First-principles data

Gd/Nb co-substituted Hf0.5Zr0.5O2 (monoclinic, P21/c) with cation fractions of 12.5% and 12.5%, respectively, fully relaxed, single Hf12Zr12Gd4Nb4O64 SQS; DFT-HSE06 (remark: not checked against measurements); mean optical permittivity: 4.49
polar orthorhombic (Pca21) ZrO2 with Al on 6.25% of the cation sites, Sc on 6.25% of the cation sites and compensating vacancies on 3.12% of the O sites, stress-free, one quasi-random Zr28Al2Sc2O62 cell; DFT-PBEsol (remark: not checked against measurements; a more distorted form of the stress-free polar phase is lower); mean optical permittivity: 5.30
tetragonal (P42/nmc) HfO2 with La on 6.25% of the cation sites and compensating vacancies on 1.56% of the O sites, clamped to the polar phase's (111) plane at -3% biaxial strain, in its own lowest orientation, one quasi-random Hf30La2O63 cell; DFT-r2SCAN (remark: not checked against measurements; the tetragonal cell is distorted, and is tetragonal only on average); mean optical permittivity: 4.71
tetragonal (P42/nmc) phase of HfO2 doped with Pr on 12.5% of cation sites, with 3.12% of the O sites vacant for charge compensation, fully relaxed, single Hf28Pr4O62 SQS; DFT (LDA) (remark: not checked against measurements; the cell is held, and may deform if free); mean optical permittivity: 5.13
polar orthorhombic (Pca21) Hf0.5Zr0.5O2 with In on 18.8% of the cation sites and compensating vacancies on 4.69% of the O sites, stress-free, one quasi-random Hf13Zr13In6O61 cell; DFT-HSE06 (remark: not checked against measurements; the polar phase is strongly distorted; a more distorted form of the stress-free polar phase is lower); mean optical permittivity: 4.45
ferroelectric orthorhombic phase of ZrO2 with 6.25% Ge on cation sites, the dopants filling neighbouring cation layers perpendicular to [010] one after another, relaxed lattice, Zr30Ge2O64 simulation cell; r2SCAN+rVV10 (remark: not checked against measurements); mean optical permittivity: 4.99
monoclinic (P21/c) Hf0.75Zr0.25O2, stress-free, one quasi-random Hf24Zr8O64 cell; DFT-HSE06 (remark: not checked against measurements); mean optical permittivity: 4.33
tetragonal (P42/nmc) phase of Hf0.25Zr0.75O2 doped with Ca on 3.12% of cation sites, with 1.56% of the O sites vacant for charge compensation, fully relaxed, single Zr24Hf7CaO63 SQS; DFT (LDA) (remark: not checked against measurements); mean optical permittivity: 5.44
tetragonal (P42/nmc) HfO2 with Zr on 25% of the cation sites, with the dopants filling adjacent cation planes in turn, normal to the polar phase's a axis, stress-free, Hf24Zr8O64 cell; DFT (LDA) (remark: not checked against measurements); mean optical permittivity: 5.32
(Y, Nb)-codoped t-HfO2 (P42/nmc) with dopants on 6.25% and 6.25% of cation sites, respectively, on a (001) polar-phase template at 0% epitaxial strain, in its own energetically favored orientation, one Hf28Y2Nb2O64 quasirandom configuration; DFT-r2SCAN (remark: not checked against measurements; the tetragonal cell is distorted, and is tetragonal only on average); mean optical permittivity: 4.73
Y-doped polar orthorhombic ZrO2 (Pca2₁) with Y on 12.5% of cation sites and charge-compensating vacancies on 3.12% of O sites, (111) film, +2% epitaxial strain, one Zr28Y4O62 SQS supercell; r2SCAN+rVV10 (remark: not checked against measurements; the polar phase is strongly distorted; a more distorted form of the stress-free polar phase is lower); mean optical permittivity: 4.84
La/Nb co-substituted HfO2 (monoclinic, P21/c) with cation fractions of 6.25% and 6.25%, respectively, fully relaxed, single Hf28La2Nb2O64 SQS; DFT-PBEsol (remark: not checked against measurements); mean optical permittivity: 5.09